Computed values

We ran r2SCAN+D3(BJ) on a neutral zirconium-site vacancy (V_Zr) in GaZr₄Si (I422, tetragonal) (24 atoms per supercell, pure elements as reference) and found that its formation energy is 4.37 eV.
When a neutral aluminum-site vacancy (V_Al) (site 5 of 7) in Al₇P₅As₂ (R3m, rhombohedral) (56 atoms per supercell, pure elements as reference) is calculated with HSE06 (remark: doubtful: it includes the strain energy of another functional's geometry), the formation energy is 5.70 eV.
When a neutral molybdenum antisite on the lithium site (Mo_Li) in MoLi₂OF₅ (Cm, monoclinic) (27 atoms per supercell, pure elements as reference) is calculated with r2SCAN (remark: doubtful), the formation energy is 4.51 eV.
We ran PET-OMat-S (machine-learned potential) on a neutral tin-site vacancy (V_Sn) in ordered Sn₀.₂₅Ge₀.₂₅Si₀.₅Se₂ (C2, monoclinic) (48 atoms per supercell, pure elements as reference) and found that its formation energy is 3.55 eV.
We ran optB88-vdW on a neutral zinc-site vacancy (V_Zn) (6-fold site) in ordered Mg₀.₅Zn₁.₅SnO₄ (C2/m, monoclinic) (28 atoms per supercell, pure elements as reference) (remark: doubtful: it includes the strain energy of another functional's geometry) and found that its formation energy is 5.59 eV.
When a neutral arsenic antisite on the tellurium site (As_Te) (2-fold site) in As₂Te₅ (C2/m, monoclinic) (35-atom host supercell, Te-rich regime) is calculated with r2SCAN+D3(BJ) (remark: doubtful: it includes the strain energy of another functional's geometry), the formation energy is 0.41 eV.
We ran vdW-DF2 on a neutral titanium antisite on the molybdenum site (Ti_Mo) in Mo₂TiWS₈ (Imm2, orthorhombic) (24 atoms per supercell, pure elements as reference) (remark: doubtful: it includes the strain energy of another functional's geometry) and found that its formation energy is -0.31 eV.
We ran PBEsol on a neutral strontium-site vacancy (V_Sr) (next to 4 F and 5 O) in FeSr₂O₃F (I4mm, tetragonal) (28 atoms per supercell, pure elements as reference) and found that its formation energy is 5.42 eV.
We ran r2SCAN+rVV10 on a neutral titanium-site vacancy (V_Ti) (8-fold site) in Co₅Ti₃B₂ (P4/mbm, tetragonal) (40 atoms per supercell, pure elements as reference) (remark: doubtful) and found that its formation energy is 3.40 eV.
When a neutral Sc-on-Hf antisite in Sc2Hf2N3 (P-1) (28-atom cell, from the pure elements) is calculated with HSE06 (remark: doubtful: it includes the strain energy of another functional's geometry), the formation energy is -0.48 eV.
We ran MACE-MPA-0 (machine-learned potential) on a neutral Mn-on-Y antisite in YMnCo4 (F-43m) (24-atom cell, from the pure elements) and found that its formation energy is 1.12 eV.
We ran r2SCAN on a neutral germanium-site vacancy (V_Ge) (site 1 of 2) in ordered Hf₀.₅Ti₀.₅GeO₄ (Cm, monoclinic) (36 atoms per supercell, pure elements as reference) and found that its formation energy is 11.25 eV.